Calculated properties

When one CO2 molecule in GeSe₂ in the amorphous state (diffusion bottleneck in a single cell, its center 2.42 Å from the closest atom of the guest-free glass, closest contact d(O–Se) = 2.83 Å) is calculated with transition-state theory on r2SCAN+rVV10 (remark: not checked against measurements; a learned potential made the glass; uncertain by an order of magnitude or more; a real film may be far more permeable), the log10 of the permeability in mol/(m s Pa) (that cell's, dilute gas, 200 °C) is -23.3 and the log10 of the permeability in mol/(m s Pa) (that cell's, dilute gas, 400 °C) is -20.8.

When nitrogen vacancy near the Si₄O₅N₂/Si(001) interface (3.0 Å from interface 2 in a-Si₄O₅N₂, coordinated by 3 Si) is calculated with HSE06 (remark: one site in one model; the defect moves or rebonds away from this site; its rebonding leaves an atom further out short of a bond; this method missed its lab check), the vertical level above valence band of Si (charge 0 to -1) is 1.00 eV, the relaxation energy after the vertical transition (charge 0 to -1) is 0.40 eV and the mass-weighted displacement ΔQ between the charge states (0/-1) is 2.5 amu^½ Å.

When a tantalum-on-silicon substitution in zinc blende Ge₀.₅Si₀.₅ (ordered structure, charge state +1, off-center Ta resembling an interstitial–vacancy pair) is calculated with HSE06 (partly with r2SCAN force constants) + T-matrix (remark: not checked against measurements; from a small supercell, whose images affect the defect strongly; the real, disordered material conducts heat much less well), the lowest resonant phonon-scattering frequency (sharp or broad, from the scattering phase shifts) is 2.1 THz.

When the reaction Si3H8(g) → Si2H5* + SiH3* (dissociative adsorption) at the two atoms of one dimer (bare Ge and bare Ge) on otherwise Cl-covered Ge(001)-2×1 (2.56 nm² cell) is calculated with HSE06-D3(BJ)//r2SCAN+rVV10 with a ωB97M-V cluster correction (remark: not checked against measurements), the adsorption energy before reaction (negative if bound) is -1.16 eV.

When a silver-on-zinc substitution in ordered ZnSe₀.₂₅S₀.₇₅ (space group P-43m, No. 215) (chemically ordered alloy, growth conditions giving the lowest formation energy, Δμ(Ag) = -0.18 eV, Δμ(Zn) = -1.66 eV with respect to elemental Ag and Zn) is calculated with r2SCAN with HSE06 band edges + a polaron self-interaction correction (remark: not checked against measurements), the formation energy with Fermi level at valence band top (charge 0) is 1.03 eV.

We ran PW6B95-D3(BJ)//ωB97X-D3(BJ) on the gas-phase conversion of W(OH)₂Cl₃ to W(OH)₃Cl₂ via protonolysis by H₂O with release of HCl (remark: the same calculation in ωB97M-V missed its lab check on activation energies; the saddle lies below the separated products; strong spin-orbit coupling is left out) and found that its activation enthalpy at 298 K (from separated reactants, doublet path) is 8.6 kJ/mol.

When an O atom (bonded to 3 Ga at 1.88 to 2.01 Å) in amorphous InGaO_x (In/Ga = 1/5) (defect-free quenched configuration #3) is calculated with LAK on r2SCAN geometries (remark: such values missed their lab check; a learned potential made the glass), the quadrupole coupling C_Q of ¹⁷O is 3.69 MHz.

We ran r2SCAN+rVV10 on MoO₂Cl₂ adsorbed on the clean GaSb(110) surface (intact molecule, surface coverage 0.63 nm^-2) and found that its shortest bond from adsorbate Mo to surface Sb is 2.95 Å, its shortest bond from adsorbate O to surface Ga is 2.05 Å, its largest change in Mo-Cl bond length on adsorption is 0.229 Å and its largest change in Mo-O bond length on adsorption is 0.072 Å.